Calculated properties

[revPBE] BePTe3, sheet: E_vac − E_VBM = 4.93 eV
[TPSS] SnS2, nanosheet, +3% equibiaxial in-plane strain: E_vac − E_VBM = 7.08 eV
[rev-vdW-DF2] SnGeSb4Te8, nanosheet, -1% uniaxial strain along the shortest lattice vector: E_vac − E_VBM = 4.74 eV
[PBE] H2ZnO2, nanosheet: E_vac − E_VBM = 3.79 eV
[HSE06@PBE] InGaSe2, nanosheet (remark: doubtful): E_vac − E_VBM = 6.43 eV
[PBEsol] GaTe, nanosheet, -1% equibiaxial in-plane strain: E_vac − E_VBM = 5.36 eV
[rev-vdW-DF2] SnSSe, sheet: E_vac − E_VBM = 6.32 eV
[PBEsol] MoSe2, nanosheet: E_vac − E_VBM = 5.52 eV
[RPBE] Hf4Se3S5, nanosheet: E_vac − E_VBM = 5.76 eV
[PBE+D3(BJ)] LiInCl4, nanosheet: E_vac − E_VBM = 8.10 eV
[PBE] TiSeTe, nanosheet: E_vac − E_VBM = 5.31 eV
[BLYP] In2SeS, nanosheet, +1.2% equibiaxial in-plane strain (remark: doubtful): E_vac − E_VBM = 5.92 eV
[PBE] Al4TeSe2S, nanosheet (remark: doubtful): E_vac − E_VBM = 5.47 eV
[LDA] H4MgCdO4, nanosheet, +1% equibiaxial in-plane strain: E_vac − E_VBM = 4.42 eV
[r2SCAN] Sb4Se5S, nanosheet, ΔL/L0 = +1.6% along the in-plane direction orthogonal to a shortest lattice vector, other dimensions clamped: E_vac − E_VBM = 5.86 eV
[PBEsol] W3S5Se, sheet, +2.25% uniaxial strain along a shortest lattice vector, other dimensions held (remark: doubtful): E_vac − E_VBM = 5.54 eV
[PBE0@PBE] AlN, nanosheet, εxx = +1.6%, other strain components zero, x ∥ shortest lattice vector: E_vac − E_VBM = 6.61 eV
[LDA] WSSe, sheet: E_vac − E_VBM = 5.72 eV
[LDA] GeS, nanosheet: E_vac − E_VBM = 5.51 eV
[r2SCAN] Sb2Te3, nanosheet: E_vac − E_VBM = 4.87 eV
[LDA] ZrS2, nanosheet: E_vac − E_VBM = 6.38 eV
[HSE06@PBE] HfZr3Se6S2, nanosheet: E_vac − E_VBM = 6.06 eV
[LDA] GeBiSbTe4, nanosheet, +1.2% equibiaxial in-plane strain (remark: doubtful): E_vac − E_VBM = 5.52 eV
[PBE] PbSnS2, nanosheet, +1.5% equibiaxial in-plane strain (remark: doubtful): E_vac − E_VBM = 4.92 eV
[r2SCAN] Al5InTe3Se3, nanosheet, +1% equibiaxial in-plane strain (remark: doubtful): E_vac − E_VBM = 5.52 eV
[PBE] Ga2SeS, nanosheet (remark: doubtful): E_vac − E_VBM = 5.90 eV
[rev-vdW-DF2] GeSb2Se4, nanosheet (remark: doubtful): E_vac − E_VBM = 5.81 eV
[LDA] W2S3Se, sheet, +4% uniaxial strain along a shortest lattice vector (remark: doubtful): E_vac − E_VBM = 5.40 eV
[HSE06@PBE] MoO2Br2, nanosheet, -0.5% equibiaxial in-plane strain: E_vac − E_VBM = 7.68 eV
[PBEsol] InGaSSe, nanosheet, +1.5% equibiaxial in-plane strain: E_vac − E_VBM = 5.96 eV
[PBEsol] SnHfS4, nanosheet, at the lattice parameters of SnPtS4: E_vac − E_VBM = 6.45 eV
[PBE] TlI, nanosheet: E_vac − E_VBM = 5.33 eV